When CsPdTe (No. 62) is calculated with PBEsol, the modulus of rigidity (G) is 6 GPa and the Young's modulus of elasticity is 15 GPa.
We ran DD-r2SCANH with spin-orbit coupling on Nb3TeI3Cl4 (No. 156) and found that its DD-r2SCANH minimum direct gap minus fundamental gap is 0.00 eV.
When SiPF7 (No. 31) is calculated with the Bethe-Salpeter equation for an X-ray absorption spectrum (on r2SCAN's bands), the P K-edge XANES first-peak cross section (BSE) is 1.28 Mb.
When a (201)-oriented surface of rutile-type CrO2 is calculated with r2SCAN, the work function Φ is 6.3 eV.
We ran r2SCAN on the (011) surface of CrPd (Cmcm) and found that its E_surf is 1.6 J/m².
When SrIn2AsP (No. 62) is calculated with r2SCAN+rVV10, the bulk modulus B is 56 GPa.
We ran r2SCAN+rVV10 on Hg2Ta3Se6 (R3m) and found that its atomic volume is 23 Å^3/atom.
When the (0001) surface of Li4IrGa2 (R-3m) is calculated with r2SCAN, the work function Φ is 2.9 eV.